Within HSE, diffusion of the O vacancy along the Σ13 (510)[001] symmetric tilt grain boundary in rock-salt MgO (q = +2 e) (remark: the same calculation in r2SCAN missed its lab check; no finite-size charge correction) is found to have a migration barrier along [001] of 1.46 eV, a migration barrier along [1-50] of 2.30 eV and a lowest activation energy for migration along the boundary minus that in the bulk of -0.70 eV.